Simulation summary

We ran r2SCAN+rVV10 on Al7P2As3Sb2 in R3m and found that its calculated bandgap is 0.51 eV.

When Sc3InN4 in I4/mmm (at 4.5 GPa) is calculated with WC, the calculated bandgap is 0.51 eV.

We ran PBEsol on KAlSi in P63/mmc and found that its calculated bandgap is 0.37 eV.

When Ti2InN MAX phase is calculated with MS2, the calculated bandgap is 0.00 eV. Experimentally, it has a band gap of 0 eV (Cr2AlC type, a metal, no gap).

When Cd4ZnSTe4 in R3m ((11-20) biaxial strain, ε = -0.5%) is calculated with HSE06, the calculated bandgap is 1.17 eV.

We ran HSE12s on SrZn2SnSi in I4mm (keeping the SrZn2GaSi lattice) and found that its calculated bandgap is 0.00 eV.

When InBSb2 in P-4m2 (-1.6% uniaxial deformation along [001]) is calculated with HSE06, the calculated bandgap is 0.00 eV.

We ran HSEsol on In5N2P2As in R3m and found that its calculated bandgap is 0.00 eV.

We ran HSE06 on Hg4SSe3 in P3m1 and found that its calculated bandgap is 0.00 eV.

We ran WC on Ba2CuAgCd2S5 in Cm ((001) plane strained biaxially by +2.25%, remaining dimensions unchanged) and found that its calculated bandgap is 0.84 eV.

We ran HSE06 on Ta4Nb4CoRu in Cmmm and found that its calculated bandgap is 0.00 eV.

When HfZr4S10 in C2/m is calculated with r2SCAN+rVV10+SOC, the calculated bandgap is 1.18 eV.

When HfMnFeP2 in F222 is calculated with HSE06, the calculated bandgap is 0.00 eV.

When HfTaNb4N6 in P-6m2 is calculated with HSE06, the calculated bandgap is 0.00 eV.

When LiRhAl2 in Fm-3m is calculated with r2SCAN+rVV10, the calculated bandgap is 0.00 eV.

When YCu3P in I4mm (keeping the YRh3P lattice) is calculated with mBEEF, the calculated bandgap is 0.00 eV.

When YScIn2N4 in P4mm is calculated with HSE06, the calculated bandgap is 1.61 eV.

We ran PBEsol on TaSi in P-6m2 and found that its calculated bandgap is 0.00 eV.

When Ti8Hg in I4/mmm is calculated with PBEsol, the calculated bandgap is 0.00 eV.

When BaIrPdO6 in P312 (-1.6% biaxial strain in the (0001) plane) is calculated with LAK, the calculated bandgap is 0.68 eV.

We ran PBEsol0 on CsBiSeS in Cm and found that its calculated bandgap is 2.23 eV.

When Cs2CdHgSb2 in P-6m2 is calculated with HSE06, the calculated bandgap is 0.00 eV.

When AlCoF6 in R-3 is calculated with LDA, the calculated bandgap is 0.00 eV.

We ran PBEsol on SrCaAuCu in Amm2 and found that its calculated bandgap is 0.00 eV.